Simulation summary

Calculations on a (100)-oriented NiPt₇ surface (#215) with r²SCAN yield an adsorption energy of whole H2O in r2SCAN of -0.42 eV. Calculations on a (001)-oriented SmTiGe surface (#129) with r²SCAN yield a work function of 2.67 eV. With r²SCAN, we obtain for KB₅C (#129) a density of 2.50 g/cm³, an energy above competing phases of -59 meV/atom and a cohesive energy of 5.83 eV/atom. With r²SCAN, we obtain for B4 MgS a density-of-states mass of the electrons of 0.28 mₑ, a density-of-states mass of the holes of 1.82 mₑ, an electrons' least distance to the next band, among the states near their edge of 1.19 eV, an electron mass in the lightest direction of 0.28 mₑ, an electron mass in the heaviest direction of 0.29 mₑ and a distance from the electrons' edge to the other spin's of 0.00 eV. Calculations on MgHf14N14Cl14 (R-3) with r²SCAN yield a density of 7.14 g/cm³, an energy above competing phases of 49 meV/atom, a cohesive energy of 6.16 eV/atom and a states at Fermi level of 0.09 per eV per atom. With r²SCAN, we obtain for CaSmNi₂Ga₂ (#99) a volume of 19.6 Å³/atom. Calculations on a (001)-oriented BaBe₂N₂ surface (#140) with r²SCAN yield a surface energy of 0.84 J/m2. Calculations on BaSr₂Al₂N₄ (#52) with HSE06 yield a calculated least direct gap of 2.63 eV. Calculations on Hf4ZnTl2C2 (R3m) with r²SCAN yield a net moment of 0.00 μB/atom. Calculations on Ir₂AgP₂Cl (#99) with r²SCAN yield a density of 7.05 g/cm³, an energy above competing phases of 150 meV/atom, a cohesive energy of 4.70 eV/atom and a states at Fermi level of 0.18 per eV per atom. Calculations on a (001)-oriented tetragonal Y₂Ge₂O₇ surface (slab: large) with the study of adsorption in HSE06 (starting from r²SCAN's structures) yield an adsorption energy of O by HSE06 of 3.66 eV, an adsorption energy of H2O by HSE06 of -1.24 eV and an adsorption energy of O less that of H2O by HSE06 of 4.90 eV. With r²SCAN, we obtain for a (011̄5)-oriented Nb₆Ni₁₆Ge₃As₄ surface (#166) (nonmagnetic calculation) a surface energy of 1.79 J/m2. Calculations on Sr₂Mg₁₂Mn₄Rh₉Pd₈ (#160) with r²SCAN+rVV10 yield a largest atomic moment of 3.91 μB, a magnetisation of 0.00 T, a size of the spin polarisation at Fermi level of 10 % and a lead of parallel spins over the best other order of -92 meV per magnetic atom. Calculations on CuZn₇Ge₇TaO₂₄ (#1) with r²SCANh yield a volume of 9.4 Å³/atom. Calculations on the (110) surface of zinc-blende AlAs (F-43m) with r²SCAN yield an ionization energy of 5.62 eV. When AlAs (F-43m) is measured, the ionisation energy is 6 eV. Calculations on a (010)-oriented LiTi₂N₃ surface (#70) with r²SCAN yield an ionization energy of 4.60 eV. Calculations on CsGa(SeO₄)₂ (#148) with r²SCAN+rVV10 yield a shear modulus of 24 GPa and a Young's modulus of 58 GPa. With r²SCANh, we obtain for Ag₃VS₄ (#121) an energy of formation of -0.51 eV/atom. With r²SCAN+rVV10, we obtain for L21 Ru₂HfSn a shear modulus of 127 GPa and a Young's modulus of 320 GPa. Calculations on In₁₈RuMoReO₃₆ (#143) with HSEsol yield an energy of formation of -1.64 eV/atom. Calculations on Zn₂OH(OH) (#31) with an optimally tuned hybrid (PBE-based, with a spin-orbit correction) yield a calculated excess of the least direct gap over the band gap, by the optimally tuned hybrid of 0.55 eV. Calculations on a (0001)-oriented Zr₅Si₂B₄N₂ surface (#164) with r²SCAN yield a work function of 4.87 eV. Calculations on NaSr2Th2Os6Si6 (I4/mmm) with r²SCAN yield a volume of 20.9 Å³/atom. Calculations on a (0001)-oriented Sc₂IrTe₆ surface (#164) with r²SCAN+rVV10 yield a surface energy of 0.18 J/m2. Calculations on Sr₆PdTi₅V₁₂O₄₈ (#2) with r²SCAN yield a density of 3.65 g/cm³, an energy above competing phases of 1 meV/atom and a cohesive energy of 6.03 eV/atom. Calculations on Ni8Pt8B (I4/mmm) with r²SCAN yield a net moment of 0.54 μB/atom. With HSE06+D3, we obtain for HgZnSbI (#51) a calculated least direct gap of 1.95 eV, a calculated band gap with spin-orbit coupling of 1.84 eV, a density of 6.52 g/cm³ and an energy above competing phases of 57 meV/atom. With r²SCAN, we obtain for NaBaZrSbO₆ (#131) a bulk modulus of 169 GPa. With HSE06, we obtain for CeNb3O9 (Pna21) a calculated least direct gap of 1.78 eV. Calculations on MgCuZn (#74) (slab: large) with r²SCAN yield an adsorption energy of H by r2SCAN of -0.33 eV, an adsorption energy of CH3 by r2SCAN of 0.62 eV and an adsorption energy of H less that of CH3 by r2SCAN of -0.96 eV. Calculations on a (312̄)-oriented ScHf₈TiN₁₂ surface (#8) with r²SCAN yield a surface energy of 1.93 J/m2. Calculations on LuHfN₂ (#166) with PBEsol yield a net moment of 0.00 μB/atom.